NH3(a) + Cl(a) → NH2(a) + HCl(a) on Al3Ti(110) (Al-terminated)
functional: r2SCAN+rVV10//rev-vdW-DF2
remark: not checked against measurements
reaction energy (each species adsorbed separately): 1.01 eV

SiCl2CH3* dissociation into CH3* and SiCl2* on Cu(111)
functional: r2SCAN+rVV10//rev-vdW-DF2
remark: not checked against measurements
reaction energy (each species adsorbed separately): 0.86 eV

Cl scission step SiCl2OC(CH3)(CHC(CH3)(O))* → SiClOC(CH3)(CHC(CH3)(O))* + Cl* on the Si termination of NiSi2(111)
functional: RPBE//rev-vdW-DF2
remark: not checked against measurements
reaction energy (each species adsorbed separately): -0.04 eV

loss of one H atom from adsorbed CH3CN to the Al/Co-terminated CoAl(110) surface, leaving CH2CN* and H*
functional: r2SCAN+rVV10//rev-vdW-DF2
remark: not checked against measurements; the slab's lower magnetic state isn't used
reaction energy (each species adsorbed separately): 0.47 eV

bare Co(0001) surface, reaction Ru(tmm)(CO)3 → Ru(tmm)(CO)2* + CO* (Ru(tmm)(CO)3 = tricarbonyl(trimethylenemethane)ruthenium) at a full inhibitor layer of bis(dimethylamino)dimethylsilane (bound by SiMe2(NMe2)2 → SiC6H17N2* + ½ H2; 0.7 per nm²), cell footprint 1.47 nm²
functional: rev-vdW-DF2//r2SCAN+rVV10
remark: not checked against measurements
reaction energy (from the separated reactants to the adsorbed products): -2.55 eV

otherwise H-covered Si(001)-2×1, reaction GaCl3(g) → GaCl2* + Cl* (dissociative adsorption) at the two atoms of one dimer (bare Si and bare Si), 2.36 nm² cell
functional: HSE06-D3(BJ)//r2SCAN+rVV10 with a ωB97M-V cluster correction
remark: not checked against measurements
reaction energy (from the separated reactants to the product): -2.96 eV

amorphous Al2O3 with 7.2 F per nm², reaction F* + SiMe3(NMe2) → NMe2* + SiMe3F (SiMe3(NMe2) = (dimethylamino)trimethylsilane), 1.11 nm² cell
functional: ωB97M-V//r2SCAN+rVV10
remark: not checked against measurements; one patch of a glass that a learned potential made; other bonds change too; the slab has a lower form
reaction energy (from the separated reactants to the adsorbed products): -0.42 eV
reaction energy (from the separated reactants to the separated products): 0.59 eV
desorption energy of the gaseous product: 1.02 eV

breakdown of CNH2 already adsorbed on Hf/N-terminated HfN(100) into NH2* and adsorbed C
functional: optB88-vdW//rev-vdW-DF2
remark: not checked against measurements; the program warned about an electronic state
reaction energy (each species adsorbed separately): -0.96 eV

SiH3N(CH3)2* dissociation into N(CH3)2* and SiH3* on W(110)
functional: RPBE//rev-vdW-DF2
remark: not checked against measurements
reaction energy (each species adsorbed separately): -0.14 eV

the reaction cyclo[C(CH3)(SiH)CHCHCHCH]* → (MeCp)* + SiH* on Sc/Si-terminated ScSi(010) (axes c < a < b)
functional: RPBE//rev-vdW-DF2
remark: not checked against measurements; the program warned about an electronic state
reaction energy (each species adsorbed separately): -1.62 eV

B–Cl bond cleavage in adsorbed BCl on Mo(111), leaving B* and Cl*
functional: RPBE//rev-vdW-DF2
remark: not checked against measurements
reaction energy (each species adsorbed separately): -0.75 eV

IrO2(a) → IrO(a) + O(a) on the Ir(211) facet
functional: optB88-vdW//rev-vdW-DF2
remark: this method puts whole depositions too far uphill
reaction energy (each species adsorbed separately): -0.90 eV